Crystal & Space group & System & Theory & Remark & Result \\
\hline
nickel monoaluminide & Pm-3m, #221 & vacancy-assisted Ta migration, on Ni's site, paired with a vacancy of Ni, rich limits set by the pure elements or spontaneous vacancies, ignoring other compounds & RPBE on r2SCAN geometries & the same calculation in r2SCAN missed its lab check; an upper bound; diffusion in real samples may be far faster & Q with thermal equilibrium vacancies (Ni-rich limit) 3.28 eV; Q with thermal equilibrium vacancies (Al-rich limit) 2.24 eV \\
HfN & Fm-3m & Li migration by the vacancy mechanism, on Hf's site, paired with a vacancy of Hf, rich limits set by the pure elements or spontaneous vacancies, ignoring other compounds & RPBE on r2SCAN geometries & the same calculation in r2SCAN missed its lab check; diffusion in real samples may be far faster & Q with thermal equilibrium vacancies (Hf-rich limit) 4.17 eV; Q with thermal equilibrium vacancies (N-rich limit) 3.40 eV \\